DFT results

Calculations on Y2NS (#194) with DFT (PBEsol) yield a resistivity at 300 K of 26.3 μΩ cm. Calculations on Si2CGe (#25) ([010] axis strained uniaxially by -1.5%) with DFT (PBEsol) (remark: doubtful: the k-mesh, or the interpolation on it, may be too coarse) yield a resistivity at 300 K of 56.4 μΩ cm. With DFT (PBEsol), we obtain for HfRuNiZn (#47) a resistivity at 300 K of 13.3 μΩ cm. Calculations on BaAg2AlS4 (#23) with DFT (PBEsol) (remark: doubtful) yield a resistivity at 300 K of 172.7 μΩ cm. With DFT (PBEsol), we obtain for Zr2PdAg3In2 (P-4m2) a resistivity at 300 K of 25.7 μΩ cm. With DFT (PBEsol), we obtain for Ta2Ge (#140) a resistivity at 300 K of 55.1 μΩ cm. In experiments on Ta2Ge (phase not stated), the resistivity is 330 μΩ cm (298 K). With r2SCAN meta-GGA, we obtain for BaCaCuAl (R3m) a resistivity at 300 K of 68.2 μΩ cm. With r2SCAN meta-GGA, we obtain for Ta2HfMoP4 (Pmm2) (remark: doubtful) a resistivity at 300 K of 40.1 μΩ cm. Calculations on ordered W0.5Mo0.5Rh (#47) with r2SCAN meta-GGA yield a resistivity at 300 K of 7.7 μΩ cm. Calculations on TiPdAg2 (#59) with DFT (PBEsol) yield a resistivity at 300 K of 26.5 μΩ cm. Calculations on Sc2S (#186) with r2SCAN meta-GGA (remark: doubtful) yield a resistivity at 300 K of 161.6 μΩ cm. Calculations on YCu2In (#225) (with the lattice vectors of HfCu2In) with r2SCAN meta-GGA yield a resistivity at 300 K of 11.4 μΩ cm.